Computed values

crystal	system	functional	remark	IP [eV]
Mo2SeS3	two-dimensional crystal, ε_biax = +0.8% in plane	HSE06@PBE	-	5.89
ScSnSbSe4	two-dimensional crystal	r2SCAN meta-GGA	doubtful	5.07
GeSc2Te4	sheet	DFT (PBEsol)	-	5.29
SrBi2Te4 (strontium bismuth telluride)	two-dimensional crystal	DFT (PBEsol)	-	5.59
SnGeTe2	two-dimensional crystal, ε_biax = +2% in plane	HSE06 hybrid DFT	doubtful	4.35
PbPS3	two-dimensional crystal, ε_biax = +4% in plane	DFT (PBE)	-	6.07
GaSe (gallium selenide)	two-dimensional crystal, uniaxial strain of +1% parallel to the shortest primitive vector, no Poisson relaxation	r2SCAN meta-GGA	-	6.05
Bi5SbSeTe8	two-dimensional crystal, ε_biax = +2% in plane	MS2	-	5.41